MoTe2, nanosheet by DFT-LDA -> ionization energy 5.15 eV
As4I3P3, nanosheet by DFT (PBE) (remark: doubtful) -> ionization energy 5.33 eV
S4Se2W3, nanosheet, under an in-plane biaxial strain of +1.2% by DFT (PBEsol) (remark: doubtful) -> ionization energy 5.32 eV
Cl2Co, nanosheet by PW91 -> ionization energy 6.28 eV
As4Se4BrClI2, sheet, +1.5% uniaxial strain along a shortest lattice vector by HSEsol -> ionization energy 5.91 eV
WMoS2Se2, sheet, +0.8% biaxial strain in its plane by HSE06 hybrid DFT -> ionization energy 5.90 eV
GaN, nanosheet by DFT (PBE) -> ionization energy 5.30 eV
MoS6W2, nanosheet, under an in-plane biaxial strain of +1% by DFT (PBE) -> ionization energy 5.74 eV
SbScSeTe2, nanosheet by r2SCAN meta-GGA (remark: doubtful) -> ionization energy 5.96 eV
HgNbSeS2, sheet by HSE06@PBE -> ionization energy 6.48 eV
ordered Zr0.5Ti0.5SnS4, nanosheet, under an in-plane biaxial strain of +3% by r2SCAN meta-GGA -> ionization energy 7.06 eV
BrLi, nanosheet, under an in-plane biaxial strain of +3.2% by LAK -> ionization energy 7.55 eV
ordered ScInSe0.5S1.5Te, nanosheet by RPBE (remark: doubtful) -> ionization energy 5.38 eV
WTiMoS6, sheet by PW91 -> ionization energy 6.20 eV
ZrS2, sheet by DFT (PBE) -> ionization energy 6.47 eV
PbSe, nanosheet by r2SCAN meta-GGA -> ionization energy 4.63 eV
MgBr2, sheet by HSE06@PBE -> ionization energy 8.11 eV
CdO2Pb, nanosheet, under an in-plane biaxial strain of +1% by MS2 (remark: doubtful) -> ionization energy 3.97 eV
PtTe2, nanosheet by DFT (PBE) -> ionization energy 4.77 eV
BrCrS, nanosheet, +2.4% in-plane uniaxial strain perpendicular to the shortest lattice vector, other dimensions fixed by r2SCAN meta-GGA -> ionization energy 6.66 eV
PtSe2Te2Zr, nanosheet by revTPSS (remark: doubtful) -> ionization energy 4.84 eV
ordered Ge0.5Sn0.5SSe, nanosheet by DFT-LDA -> ionization energy 6.16 eV
CdMoO6Se, nanosheet, under an in-plane biaxial strain of +1.5% by DFT-LDA -> ionization energy 8.68 eV
Mo3SSe3Te2, nanosheet by DFT-LDA (remark: doubtful) -> ionization energy 5.36 eV